- Ba2FeH6 [Fm-3m]: GGA-PBEsol extinction coefficient at 193 nm 1.297, n_e − n_o 0.000
- Al₄N₃P [Cm]: GGA-PBEsol extinction coefficient at 193 nm 1.916
- CuAl₃In₂Se₈ [P4̄]: GGA-PBEsol extinction coefficient at 193 nm 2.204
- RbAlS₂ [Immm]: GGA-PBEsol extinction coefficient at 193 nm 1.475
- Rb₂TeO₂F₄ [I4/m], -2.25% uniaxial strain along [100]: GGA-PBEsol (remark: doubtful: two programs disagree under PBEsol) extinction coefficient at 193 nm 0.165
- Pb₄ZnSeTe₄ [I4/mmm]: GGA-PBEsol extinction coefficient at 193 nm 1.611
- BiAlF₆ [R3̄]: GGA-PBEsol (remark: doubtful: two programs disagree under PBEsol) extinction coefficient at 193 nm 0.829
- Sr₂Y₂O₅ [P4/mmm]: GGA-PBEsol extinction coefficient at 193 nm 1.171
- SrCaRu₂O₆ [P4/mmm]: GGA-PBEsol (remark: doubtful: two programs disagree under PBEsol) extinction coefficient at 193 nm 1.392
- KSrSb [P4/nmm]: LDA extinction coefficient at 193 nm 1.082
- Hf₂ZrSiO₈ [P4̄2m]: GGA-PBEsol (remark: doubtful: two programs disagree under PBEsol) extinction coefficient at 193 nm 0.962
- Yb₄P₂O [I4/mmm]: GGA-PBEsol extinction coefficient at 193 nm 1.819
- CaWO₄ [I4₁/a]: r²SCAN (remark: doubtful: two programs disagree under PBEsol) extinction coefficient at 193 nm 0.787
- InAl₄As₄Sb [I4̄m2], at 8 GPa: HSE06 (remark: doubtful) extinction coefficient at 193 nm 2.875
- K3Ca2F7 [I4/mmm]: G0W0+BSE extinction coefficient at 193 nm 0.000
- cubic perovskite KNbO₃, +3% uniaxial strain along [001], other dimensions held: GGA-PBEsol (remark: doubtful: two programs disagree under PBEsol) extinction coefficient at 193 nm 0.587
- paraelectric PbBi₂Ta₂O₉: GGA-PBEsol extinction coefficient at 193 nm 2.254
- face-centered cubic Au: r²SCAN extinction coefficient at 193 nm 1.284
- BaAgPS₄ [I4̄]: GGA-PBEsol (remark: doubtful: it relaxed to a cell whose proportions differ from the given one's by over 8%) extinction coefficient at 193 nm 1.344
- NaP₃O₈ [C2/m]: GGA-PBEsol extinction coefficient at 193 nm 0.156, direction-averaged n(0) 1.651
- SrVSbO₆ [P1]: GGA-PBEsol (remark: doubtful: two programs disagree under PBEsol) extinction coefficient at 193 nm 1.226